## Y$_{3}$AlS$_{6}$ (R3, no. 146)
DFT (r2SCAN) results
density: 3.50 g/cm³
cohesive energy: 5.40 eV/atom

## PtAg$_{4}$AlO$_{2}$ (P$\bar{3}$m1, no. 164)
DFT (r2SCAN) results
density: 10.34 g/cm³
energy above competing phases: 21 meV/atom
cohesive energy: 4.40 eV/atom
states at Fermi level: 0.19 per eV per atom

## Nb$_{3}$SbS$_{6}$ (Cm, no. 8)
DFT (r2SCAN) results
density: 4.83 g/cm³
cohesive energy: 5.03 eV/atom

## molybdic anhydride (Pmc2$_{1}$, no. 26)
DFT (r2SCAN) results
density: 4.38 g/cm³
cohesive energy: 5.59 eV/atom
lab value: MoO3 (molybdite, orthorhombic, Pnma): density 4.692 g/cm³ (294 K); MoO3 (rhombic, Pnma): cohesive energy 5.5367 eV per atom (0 K)